MGGAC gives cubic Laves phase YbIr2 a mean density of states in a window of roughly ±0.4 eV centred on EF of 0.741 states/eV per atom.
HSE06+D3(BJ) predicts that TaSn2S3Se3 [P3m1, #156] has a mean density of states in a window of roughly ±0.4 eV centred on EF of 0.192 states/eV per atom.
r2SCAN+rVV10 predicts that germanium at the aluminum position in Heusler NbCo2Al [Fm-3m, #225] (1 of 8 replaced) has a substitution energy of 0.49 eV.
r2SCAN meta-GGA predicts that zinc at the arsenic position in Zr4C2SbAs [P-6m2, #187] (1 of 4 replaced) has a lattice parameter along the a axis of 3.440 Å, a unit-cell parameter c of 13.48 Å, a mean distance between the dopant and its 6 nearest neighbours of 2.825 Å and a ΔV/V (per-atom volumes) of 0.060 %.
r2SCAN meta-GGA predicts that the (100) surface of In2BP3 [I-4m2] (7.5 Å film) has a surface energy σ of 0.57 J/m^2.
DFT (PBEsol) gives Zr6CO2 [P-31m, #162] a bulk modulus of 171 GPa.
DFT (PBEsol) gives neutral antisite palladium on the germanium sublattice in Ca3PdGa3Ge2 [P31m, #157] (simulation box of 54 atoms) a mean density of states in a window of roughly ±0.4 eV centred on EF of 0.344 states/eV per atom.
r2SCAN meta-GGA predicts that a neutral missing gold atom (site 2 of 3) in Au5Cu3 [Cmmm, #65] (simulation box of 32 atoms) has a mean density of states in a window of roughly ±0.4 eV centred on EF of 0.282 states/eV per atom.